Simulation summary

transition-state theory on r2SCAN+rVV10 (no better than guessing on published processes) predicts that the initial uptake of (cyclopentadienyl)indium with no inhibitor on bare Mo(110) as against amorphous Al2O3 with 7.2 × 10¹⁴ OH/cm² (precursor at 10 Pa) (remark: this method missed its lab check on sticking probabilities; first steps on ideal surfaces, not a film's selectivity; one patch of a glass that a learned potential made; the slab has a lower form; this approach missed its lab check on selectivity; uptake on Mo(110) may be too high) has a log10 of the uptake rate on Mo(110) over that on Al2O3 (150 °C) of 1.6, a log10 of the uptake rate on Mo(110) over that on Al2O3 (250 °C) of 2.0 and a log10 of the uptake rate on Mo(110) over that on Al2O3 (350 °C) of 2.3.